Calculated properties

EAM (force field) run on L10 NiFe [P4/mmm, #123], biaxial ε_∥ = -4.5%, (001) plane (remark: without LO-TO splitting) finished: highest optical phonon frequency at Γ = 480 1/cm
DFT (PBE) run on NaCl-type CdSe (remark: without LO-TO splitting) finished: highest optical phonon frequency at Γ = 82 1/cm; vs observed: CdSe (wurtzite, P63mc): zone-centre TO phonon 166.5 cm⁻¹ (single crystal, A1)
DFT (PBE) run on NiTi [P21/m], -4.5% biaxial strain in the (010) plane finished: frequency of the lowest Γ-point optical mode (negative values denote imaginary frequencies) = 153.7 1/cm
HSE06 hybrid DFT run on ordered W₀.₅Mo₀.₅O₃, isolated sheet, uniaxial strain of +1.5% parallel to the shortest primitive vector (remark: doubtful) finished: E_vac − E_CBM = 6.87 eV
PW91 run on monoclinic Co₂Al₉ [P2₁/c, #14] (remark: doubtful: it includes the strain energy of another functional's geometry) finished: ΔH_f = -0.33 eV atom⁻¹; vs observed: formation enthalpy -330 kJ/mol
DFT-LDA run on tetragonal ordered GaP₀.₂As₀.₈ [I4̄, #82] finished: mean atomic volume = 21.6 A^3/atom
DFT (PBEsol) run on BaSrTi2O6 [P4/mmm] (remark: without LO-TO splitting) finished: highest optical phonon frequency at Γ = 717 1/cm
DFT-LDA run on monoclinic In₂Ga₂Se₃Te [Cm, #8], biaxial ε_∥ = +3%, (100) plane finished: elastic strain energy = 12.64 meV per atom, average in-plane normal stress (+ tensile, − compressive) = 2.383 GPa
r2SCAN meta-GGA run on monoclinic ordered Ta₀.₂₅Nb₀.₇₅N [Pm, #6] finished: density of states N(E) averaged over approximately E_F ± 0.2 eV = 0.271 states/eV per atom
DFT (PBEsol) run on Sn6MgZnO8, sheet, +4% biaxial strain in its plane finished: mean nearest-neighbor separation = 2.134 angstrom, vertical distance between the top and bottom atoms = 2.256 angstrom
DFT (PBE) run on zinc-blende ZnSe [F4̄3m, #216], +1.2% strain applied along the [110] axis finished: average electron effective mass = 0.09 m₀; vs observed: unstrained ZnSe (cubic, F-43m): electron mass 0.16 m_e
DFT (PBE) run on B2 RuAl, biaxial ε_∥ = -2.4%, (001) plane finished: frequency of the lowest Γ-point optical mode (negative values denote imaginary frequencies) = 321.9 1/cm
DFT-LDA run on cubic ordered Al₀.₂₅In₀.₇₅As [P4̄3m, #215] (remark: without LO-TO splitting) finished: highest optical phonon frequency at Γ = 332 1/cm
DFT (PBEsol) run on NbTi3C4 [Pmmm], -1.2% biaxial strain in the (001) plane finished: lattice parameter along the a axis = 3.034 angstrom, unit-cell parameter b = 4.284 angstrom, lattice parameter c = 6.175 angstrom, mass density = 5.886 g/cm^3, mean nearest-neighbor separation = 2.142 angstrom, shortest bond length from Ti to its first coordination sphere = 2.142 angstrom
Stillinger-Weber (force field) run on trigonal Hg₂Zn₄Se₃Te₃ [P3m1, #156], [112̄0]–[0001] shear strain: +6.75% finished: elastic strain energy = 7.855 meV per atom, σ_shear = 1.392 GPa
LAK run on NiAsTe [Immm] (remark: doubtful: it includes the strain energy of another functional's geometry) finished: ΔH_f = 0.25 eV atom⁻¹